Simulation summary

According to r2SCAN+rVV10, YBr4 in C2/m has an E_f of -1.65 eV per atom. At the r2SCAN level, InAu5Eu in I-4m2 shows an abs(m_spin) on Eu (SOC) of 6.74 Bohr magnetons and a total spin moment M_spin with spin–orbit coupling (SOC) of 6.96 μB per formula unit. According to r2SCAN, Y2Ir3Si in P63/mmc has an imaginary part of the dielectric constant due to interband transitions at 0.5 eV of 71, an imaginary part of the dielectric constant due to interband transitions at 0.75 eV of 38, an imaginary part of the dielectric constant due to interband transitions at 1 eV of 33, an imaginary part of the dielectric constant due to interband transitions at 1.25 eV of 43, an imaginary part of the dielectric constant due to interband transitions at 1.5 eV of 24 and an imaginary part of the dielectric constant due to interband transitions at 2 eV of 16. According to r2SCAN, CaSc2Pt2 in I4/mmm has a bandwidth of hyperbolic dispersion of 0.00 eV and an average interband dielectric loss factor ε″ over the 800–2500 nm band of 25. At the r2SCAN level, Au4Ag2Mg2Ba3 in P-3m1 shows an elastic stiffness C11 of 72.2 GPa, an elastic stiffness C12 of 44.3 GPa, an elastic stiffness C13 of 29.8 GPa, an elastic stiffness C33 of 50.0 GPa, an elastic stiffness C44 of 17.8 GPa and an elastic stiffness C14 of -0.4 GPa. According to r2SCAN, Au4Ag3Mg in I4/mmm has a V/N of 17.3 A^3/atom. According to HSE06, BaNpP2O8 in C2/c has a theoretical smallest direct gap of 3.85 eV. According to r2SCAN, Ti3ZrAs2P2 in P3m1 has an E_f of -1.29 eV per atom. According to r2SCAN, InKS2 in R-3m has a theoretical smallest direct gap of 2.68 eV. At the r2SCAN level, CoFeNbTi in F-43m shows a plasma frequency of 3.82 eV, a root mean square (RMS) electron velocity on the Fermi surface of 3.28 ×10⁵ m/s, a bulk resistivity × electron mean free path of 12.2 ×10⁻¹⁶ Ω m² and a spin polarization of the current of 11 %. At the r2SCAN with spin–orbit coupling level, CaN2F2 in C2/m shows a hole-band spin splitting of 0.00 meV, a spin-splitting coefficient αVB of 0.00 eV Å, a spin splitting ΔCB of 0.00 meV and a linear spin-splitting coefficient of the conduction band of 0.00 eV Å. According to r2SCAN+rVV10, RuLiCsCl6 in P312 has a hole eff. mass (ab plane) of 8.6 m_0 and a hole eff. mass (c direction) of 28 m_0. At the r2SCAN level, NbZr2B6 in P6/mmm shows an average interband dielectric loss factor ε″ over the 800–2500 nm band of 25. According to r2SCAN, YGdO2S in P3m1 has a distance between the nearest yttrium and oxygen atoms of 2.28 Å, a distance between the nearest gadolinium and oxygen atoms of 2.29 Å and a distance between the nearest yttrium and sulfur atoms of 2.88 Å. At the r2SCAN level, Au2AgPdMg4 in R-3m shows a V/N of 17.1 A^3/atom. According to r2SCAN, SrZn2Al in Pnma has a resistivity–mean free path product along the worst axis of 30.1 ×10⁻¹⁶ Ω m². According to HSE06, PuCu2Bi2O4S2 in I4/mmm has a theoretical energy band gap of 0.28 eV. According to r2SCAN, HfF4 in C2/c has a DOS effective mass md* of the conduction band of 1.2 m_0, an effective conduction band density of states (300 K) of 3.4e+19 per cm³, an energy of the next conduction band above the lowest one of 0.97 eV, a hole effective mass of 6.2 m_0, a m*_DOS,h of 8.5 m_0 and a hole effective density of states (Nv) at 300 K of 6.2e+20 per cm³. At the r2SCAN+rVV10 shifted to the HSE06 gap level, UPm2Ca3As6 in C2/m shows a n(0) of 3.57, an ε∞ of 12.7, a n(589 nm) of 4.49, a Δn(λ → ∞) of 0.237, a birefringence Δn at 589 nm of 1.626 and an optical absorption edge at 1 μm⁻¹ (direct transitions only) of 1.17 eV. At the r2SCAN level, ScYBaO4 in Pnma shows a distance to the convex hull of 0.0 meV atom⁻¹, an atomization energy per atom of 6.70 eV per atom and a density ρ of 5.44 g cm⁻³. According to r2SCAN+rVV10, AgSb2TeSe3 in R-3m has a resistivity–mean free path product along the worst axis of 57.4 ×10⁻¹⁶ Ω m². At the r2SCAN level, MgCu2Se2 in R-3m shows an electron effective mass in the ab plane of 0.10 m_0 and an electron effective mass along [001] of 0.12 m_0. According to r2SCAN, V4C2AsS in P-6m2 has an electric field gradient Vzz at C of 0.42 ×10²¹ V/m², a η of the EFG at C of 0.00, an electric field gradient Vzz at As of -10.3 ×10²¹ V/m², a η of the EFG at As of 0.00, an absolute value of eQV_zz/h at the arsenic nucleus of 77.3 MHz and a highest pure quadrupole resonance frequency of arsenic of 38.7 MHz. According to r2SCAN, Pt4RuNb5 in P4/mmm has a V/N of 16.1 A^3/atom.